DFT results

When Al₃CuPtRu (space group No. 65) (1 + 1 superlattice) is calculated with DFT-r2SCAN, the average distance from Pt to its 14 nearest neighbors is 2.791 Å.